Simulation summary

[PBE0-D3(BJ)//ωB97X-D3(BJ)] the gas-phase silylation Rh(acac)(cod) + Si2H6 → Rh(SiH3)(cod) + SiH3OC(CH3)(CHC(CH3)(O)), acac: acetylacetonate, cod: 1,5-cyclooctadiene (remark: not checked against measurements; a far lower saddle may exist): transition-state enthalpy at 298 K (relative to the separated reactants, singlet path, step 1 of 2) = 42.7 kJ/mol
[DFT (r2SCAN)] interstitial Cl in amorphous In-Ga-Zn oxide (In:Ga:Zn = 3:2:1), charge -1, as a chloride ion, with Cl bonded to In at 2.47 Å, In at 2.57 Å, In at 2.82 Å (remark: a learned potential made the glass): highest harmonic wavenumber of the defect's atoms, with the host held = 343 cm-1, Bader charge of that Cl = -0.69 e
[r²SCAN + T-matrix and Boltzmann transport] ZnInGaO4 (R3m), Au on Zn's site, ordered model, charge +1, no free-carrier scattering, 1e20 defects/cm³, averaged over directions (remark: this method missed its lab check on dopants that give free carriers; the defect's scattering is probably a little low; the real, disordered material conducts heat much less well): lattice thermal conductivity at 300 K (with only the defect's force-constant change) = 20.6 W/(m K)
[r²SCAN+rVV10] atomic H adsorbed on Si0.5Ge0.5(100)-(2×1), with one Cl on each dimer atom, adsorbate loading of 0.82 per nm² (remark: one random arrangement of the alloy; a bond of the surface opens): shortest bond from adsorbate H to surface Si = 1.49 Å
[transition-state theory on r²SCAN+rVV10] Al2O3 in the amorphous state, one N2 molecule, at the bottleneck in one periodic cell, closest contact 1.89 Å between N of the gas and Al of the glass, opening centred 1.65 Å from the nearest atom of the undisturbed structure (remark: not checked against measurements; a learned potential made the glass; bonds of the glass change; for the intact gas, which may also react with the glass; the gas only turns or shifts at the saddle; the gas is partly an ion, which semilocal DFT favours; a lower path may be missing; uncertain by an order of magnitude or more; a real film may be far more permeable): log10 of the permeability in mol/(m s Pa) (that cell's, dilute gas, 25 °C) = -108.9, log10 of the permeability in mol/(m s Pa) (that cell's, dilute gas, 200 °C) = -74.6, log10 of the permeability in mol/(m s Pa) (that cell's, dilute gas, 400 °C) = -57.2
[scalar-relativistic r²SCAN] neutral Mn atom interacting with a neutral Se atom in vacuum, pair potential normalized to the Coulomb repulsion of the bare nuclei, lowest electronic state obtained (remark: not checked against measurements): screening function (2 Å apart) = -0.000489
[HSE06 on r²SCAN geometries] a-In–Ga–Zn–O with cation ratio In:Ga:Zn = 3:1:2, O atom (bonded to 3 In and 1 Zn; 3.06 Å from the defect) at an O vacancy holding one H (charge -1; as H on metal; the missing O was bonded to 2 In and 1 Ga; nearest metals In at 2.0 Å, In at 2.3 Å, Ga at 2.4 Å, Ga at 3.0 Å and Zn at 3.5 Å) (remark: such values missed their lab check; a learned potential made the glass; metals trap two of the electrons, and in HSE06 such forms are almost never as stable as charge +1): quadrupole coupling C_Q of ¹⁷O = -2.65 MHz
[DD-RSH-CAM] HfZrO4 (HZO) (P-1, no. 2), Ge_Zr defect, alloy with ordered site occupancies (remark: the carriers may be the host's own; a charge may not be stable): highest stable charge = 2 e
[RPBE//r²SCAN+rVV10] hydroxylated monoclinic HfO2(-111), with 2.3 terminal OH and 2.3 bridging OH per nm², after replacing 3.1 OH per nm² by Br, 1.31 nm² cell: shift of the vacuum level from the unmodified surface (against the potential deep in the slab) = 0.74 eV
[r²SCAN+rVV10] initially unpassivated ruthenium (10-10) surface with oxygen adsorbed to an areal density of 6.5 atoms/nm², cell area 0.92 nm² (remark: from a provisional projection; r2SCAN+rVV10's magnetism here may be an artefact): mean ICOHP of the intact back bonds to Ru before the modification (surface Ru bonded to 1 O of the added atoms) = -1.59 eV, mean ICOHP of the intact back bonds to Ru after the modification (surface Ru bonded to 1 O of the added atoms) = -1.46 eV
[PBE0-D3(BJ)//ωB97X-D3(BJ)] gas-phase dissociative electron attachment e⁻ + Nb(vinyl)F4 → NbF4⁻ + C2H3 (remark: not checked against measurements): thermochemical threshold energy at 0 K = 1.28 eV
[optB88-vdW//r²SCAN+rVV10] AlN(0001) with every outermost Al atom capped, 75% by NH2 and 25% by NH3, reaction N-H* + Ru(EtCp)(NC4H4) → N-Ru(EtCp)* + pyrrole (Ru(EtCp)(NC4H4) = (ethylcyclopentadienyl)(pyrrolyl)ruthenium), supercell area of 1.00 nm² (remark: not checked against measurements; other bonds change too; the polar slab has an unscreened field): reaction energy (from the separated reactants to the adsorbed products) = 0.40 eV, reaction energy (from the separated reactants to the separated products) = 1.09 eV, desorption energy of the gaseous product = 0.68 eV